| compound | symmetry | functional | result |
|---|---|---|---|
| LaCoRhAs2 | P4/nmm, tetragonal | r²SCAN | mean atoms-in-molecules (AIM) basin volume for La 19.8 Å³; mean atoms-in-molecules (AIM) basin volume for Co 12.6 Å³; mean atoms-in-molecules (AIM) basin volume for Rh 18.0 Å³; mean atoms-in-molecules (AIM) basin volume for As 18.1 Å³ |
| NbTeI3 | P2/c, monoclinic | r2SCAN+rVV10 | volume per atom 35.7 Å3/atom |
| HfGa4Al | P21/m, monoclinic | r²SCAN | volume per atom 17.3 Å3/atom |
| Hf5Ga2Sb | I4/mcm | r²SCAN | Hf-5d N(EF) per eV per Hf atom 1.18; Ga-4s N(EF) per eV per Ga atom 0.012; Ga-4p N(EF) per eV per Ga atom 0.25; Sb-5s N(EF) per eV per Sb atom 0.012; Sb-5p N(EF) per eV per Sb atom 0.078 |
| ScHf2InC | P4/mmm, tetragonal | r²SCAN | mean atoms-in-molecules (AIM) basin volume for Sc 11.2 Å³; mean atoms-in-molecules (AIM) basin volume for Hf 16.6 Å³; mean atoms-in-molecules (AIM) basin volume for In 31.8 Å³; mean atoms-in-molecules (AIM) basin volume for C 15.4 Å³ |
| Ta3Mo2Ir | P4/mmm, tetragonal | r²SCAN | electric field gradient Vzz at Mo 3.86 ×10²¹ V/m²; asymmetry parameter of the electric field gradient at Mo 0.00; magnitude of CQ(Mo) 2.05 MHz; highest-frequency Mo NQR line 0.615 MHz |
| La3Pd2Sn7 | Cmmm, orthorhombic | r²SCAN | L* value 79; a* (CIELAB colour) 1; CIELAB b* 0.00; C* 1 |
| Na3Li3CrBr8 | C2/m, monoclinic | r2SCAN+U+rVV10 | magnetic moment per atom 0.27 Bohr magnetons per atom |
| C16H20Mo6N6O22Zn | P-1, triclinic | r2SCAN+rVV10 | conduction-band effective mass along a 0.92 mₑ; electron mass 2° off the c-axis 20 mₑ |
| Ta2ReBe2 | P4/mbm, tetragonal | r²SCAN | mean atoms-in-molecules (AIM) basin volume for Ta 14.6 Å³; mean atoms-in-molecules (AIM) basin volume for Re 25.0 Å³; mean atoms-in-molecules (AIM) basin volume for Be 4.0 Å³ |
| V2OF7 | Cm, monoclinic | HSE | max abs(m) in V atomic spheres 0.73 μ_B |
| Mg3Ga3Al | C2/m, monoclinic | r²SCAN | Ga-4s N(EF) per eV per Ga atom 0.058; Ga-4p N(EF) per eV per Ga atom 0.39; Al-3p N(EF) per eV per Al atom 0.19 |
| CaScMgIn | F-43m, cubic | r²SCAN | volume per atom 25.3 Å3/atom |
| FePd15Bi4 | P4/mmm, tetragonal | r²SCAN | size of the spin moment per iron atom with spin-orbit interaction included 3.60 μ_B; total ms (with SOC) 4.26 μB per formula unit |
| Sr3ZrTi2O9 | C2/m, monoclinic | r²SCAN | conduction-band effective mass along a 0.52 mₑ; electron m* (∥ b) 0.54 mₑ |
| SrPrCuTe3 | Cmcm, orthorhombic | r2SCAN+rVV10 | effective mass of electrons 0.56 mₑ |